Calculated properties

crystal	symmetry	method	result
K8AlSb4	Fd-3m	r2SCAN+rVV10	states at the Fermi level per eV per atom of its element (Al 3p) 0.011; states at the Fermi level per eV per atom of its element (Sb 5s) 0.003; states at the Fermi level per eV per atom of its element (Sb 5p) 3.15
orthorhombic Ca₃Ga₂Ge₃	#63	r²SCAN	states at the Fermi level per eV per atom of its element (Ca 3d) 0.33; states at the Fermi level per eV per atom of its element (Ga 4s) 0.043; states at the Fermi level per eV per atom of its element (Ga 4p) 0.29; states at the Fermi level per eV per atom of its element (Ge 4s) 0.025; states at the Fermi level per eV per atom of its element (Ge 4p) 0.36
orthorhombic Mg₆AuGa₅	#65	r²SCAN	states at the Fermi level per eV per atom of its element (Au 5d) 0.056; states at the Fermi level per eV per atom of its element (Ga 4s) 0.11; states at the Fermi level per eV per atom of its element (Ga 4p) 0.42
hexagonal ZrCu₄Al	#191	r²SCAN	states at the Fermi level per eV per atom of its element (Zr 4d) 1.78; states at the Fermi level per eV per atom of its element (Cu 3d) 0.18; states at the Fermi level per eV per atom of its element (Al 3p) 0.58
tetragonal Pd₁₂GaSb₃	#123	r²SCAN	states at the Fermi level per eV per atom of its element (Pd 4d) 0.34; states at the Fermi level per eV per atom of its element (Ga 4s) 0.040; states at the Fermi level per eV per atom of its element (Ga 4p) 0.17; states at the Fermi level per eV per atom of its element (Sb 5s) 0.045; states at the Fermi level per eV per atom of its element (Sb 5p) 0.67
orthorhombic Sc₂Zn₅Al	#38	r²SCAN	states at the Fermi level per eV per atom of its element (Sc 3d) 0.98; states at the Fermi level per eV per atom of its element (Zn 3d) 0.012; states at the Fermi level per eV per atom of its element (Al 3p) 0.34
monoclinic Y₄AsPS₂	#10	r²SCAN	states at the Fermi level per eV per atom of its element (Y 4d) 0.53; states at the Fermi level per eV per atom of its element (As 4s) 0.003; states at the Fermi level per eV per atom of its element (As 4p) 0.086; states at the Fermi level per eV per atom of its element (P 3p) 0.070; states at the Fermi level per eV per atom of its element (S 3p) 0.070
hexagonal ZrBe₅	#191	r²SCAN	states at the Fermi level per eV per atom of its element (Zr 4d) 0.94
tetragonal ordered Hf₀.₅Ti₀.₅Al	#123	r²SCAN	states at the Fermi level per eV per atom of its element (Hf 5d) 0.88; states at the Fermi level per eV per atom of its element (Ti 3d) 1.44; states at the Fermi level per eV per atom of its element (Al 3p) 0.22
tetragonal BiThTe	#129	r2SCAN+rVV10	states at the Fermi level per eV per atom of its element (Bi 6s) 0.029; states at the Fermi level per eV per atom of its element (Bi 6p) 0.25; states at the Fermi level per eV per atom of its element (Th 6d) 0.54; states at the Fermi level per eV per atom of its element (Th 5f) 0.49; states at the Fermi level per eV per atom of its element (Te 5s) 0.007; states at the Fermi level per eV per atom of its element (Te 5p) 0.041
cubic TiRuPtZn	#216	r²SCAN	states at the Fermi level per eV per atom of its element (Ti 3d) 0.098; states at the Fermi level per eV per atom of its element (Ru 4d) 0.15; states at the Fermi level per eV per atom of its element (Pt 5d) 0.070; states at the Fermi level per eV per atom of its element (Zn 3d) 0.002
monoclinic Ag₂Pd₃Te₈	#12	r2SCAN+rVV10	states at the Fermi level per eV per atom of its element (Ag 4d) 0.11; states at the Fermi level per eV per atom of its element (Pd 4d) 0.32; states at the Fermi level per eV per atom of its element (Te 5s) 0.027; states at the Fermi level per eV per atom of its element (Te 5p) 0.50
tetragonal Sc₂RhGa	#123	r²SCAN	states at the Fermi level per eV per atom of its element (Sc 3d) 0.49; states at the Fermi level per eV per atom of its element (Rh 4d) 0.47; states at the Fermi level per eV per atom of its element (Ga 4s) 0.041; states at the Fermi level per eV per atom of its element (Ga 4p) 0.29
cubic Ni₂InO₄	#227	r2SCAN+U	states at the Fermi level per eV per atom of its element (Ni 3d) 0.41; states at the Fermi level per eV per atom of its element (In 5s) 0.004; states at the Fermi level per eV per atom of its element (In 5p) 0.009; states at the Fermi level per eV per atom of its element (O 2p) 0.50
orthorhombic Fe₅Pt₆Ga	#71	r²SCAN	states at the Fermi level per eV per atom of its element (Fe 3d) 0.67; states at the Fermi level per eV per atom of its element (Pt 5d) 0.17; states at the Fermi level per eV per atom of its element (Ga 4s) 0.059; states at the Fermi level per eV per atom of its element (Ga 4p) 0.18
Sr2MgGa2	C2/m	r²SCAN	states at the Fermi level per eV per atom of its element (Sr 4d) 0.65; states at the Fermi level per eV per atom of its element (Ga 4s) 0.028; states at the Fermi level per eV per atom of its element (Ga 4p) 0.99